Computed values

Sc3CuAu2Al3 [P-62m]
functional: r2SCAN
shear modulus: 52 GPa
Young's modulus: 135 GPa

Ga₂CoMn [P4₂/mnm]
functional: r2SCAN
spin polarisation of a current along its best direction: 0.0 %
largest altermagnetic splitting: 0.00 eV
mean altermagnetic splitting: 0.000 eV
lead of the best altermagnetic order over the best other: -14.3 meV per magnetic atom

Rb2ZnCrF6 [P4/mbm]
functional: r²SCAN+U
density: 4.62 g/cm³

BeHF [C2/m]
functional: r²SCAN+rVV10
density: 1.60 g/cm³
cohesive energy: 4.10 eV/atom

Pt₄Zr₃Sb₄ [I4̄2m]
functional: HSE06
calculated band gap: 1.42 eV

NiCoMn₂Ge₂ [Pmc2₁]
functional: r2SCAN
largest atomic moment: 3.77 μB
magnetisation: 1.24 T
size of the spin polarisation at Fermi level: 5 %
lead of parallel spins over the best other order: 24 meV per magnetic atom

Th₅La₂O₁₃ [R3̄m]
functional: r2SCAN
net moment: 0.00 μB per atom

BiSnCs [P6₃mc]
functional: HSE06
net moment: 0.00 μB per atom